Simulation summary

Within r2SCAN, ThAuSi (thorium gold silicide) (P-6m2) is found to have a lowest E_f (antisite pair) of 0.56 eV.